DFT results

RPBE//r²SCAN+rVV10 gives the reaction Zr* + 4 F* + 3 Ga(NMe2)3(g) → Zr vacancy + ZrF(NMe2)3(g) + 3 GaF(NMe2)2(g) at a top Zr atom (originally bonded to 6 F; already out on the surface, 6.4 Å from its lattice site) on fluorinated monoclinic ZrO2(-111), with 18.0 F per nm² (in a rebuilt form of the surface, 1.33 nm² cell) (remark: r2SCAN+rVV10 missed its lab check on which materials etch; the last uptake includes an O atom's return to its site; the surface has many rebuilt forms, and lower ones may exist; the surface is metastable, as it has a lower form) an overall reaction energy per atom removed of 2.01 eV. HSE06-D3(BJ)//r²SCAN+rVV10 predicts that the reaction In* + 3 F* + 2 PEt3(g) → In vacancy + InF3(PEt3)2(g) at a top In atom (originally bonded to 3 O and 3 F) on surface-fluorinated bixbyite In2O3(111) (F coverage: 3.4 atoms/nm²) (lateral cell area of 1.78 nm²) (remark: not checked against measurements) has an overall reaction energy per atom removed of 3.14 eV.